## CrGe$_{2}$ [No. 62], (001)-oriented surface, 8.2-Å-thick slab
LDA results
work function: 3.73 eV

## Ti$_{2}$Mo$_{3}$ [No. 166]
PET-OMat-S (machine-learned potential) results
energy of formation: -0.14 eV per atom

## Fe2Zr3Si4 [C2/m], Ti substituting for Zr (13-fold site), 1 in 9
PBEsol results
substitution energy: 0.35 eV

## TiRuIr$_{2}$O$_{8}$ [No. 44]
r²SCAN results
energy of formation: -1.55 eV per atom

## Mg4PdBi [C2/c], (001) surface, 10.5 Å film
r2SCAN+SOC results
density of states within about 0.2 eV of the Fermi level: 0.302 states/eV per atom

## Sr$_{2}$Ca$_{6}$Ir [No. 225]
PET-MAD-S 1.6 (machine-learned potential) results
remark: without LO-TO splitting
top optical phonon: 218 cm⁻¹

## Sr6Ga9Al14Zn [C222]
r2SCAN+D3(BJ)-ATM results
density of states within about 0.4 eV of the Fermi level: 0.224 states/eV per atom

## Ta4WMo [P4/mmm], (110) surface, 6.8 Å film
PBEsol results
work function: 4.77 eV

## rock-salt titanium(IV) carbide [No. 225], S substitutional on C, on 1 of 27 sublattice sites
SevenNet-l3i5 (machine-learned potential) results
substitution energy: -0.89 eV

## K2NiF4-type SRO214, (100)-oriented surface, 5.7-Å-thick slab
SevenNet-l3i5 (machine-learned potential) results
surface energy: 0.93 J/m²

## NaAlP$_{2}$Se$_{6}$ [No. 5]
vdW-DF3-opt2 results
theoretical band gap: 1.91 eV

## La$_{2}$ZnO$_{2}$ [No. 139], neutral native La interstitial, 25-atom simulation cell
HISS results
density of states within about 0.4 eV of the Fermi level: 0.337 states/eV per atom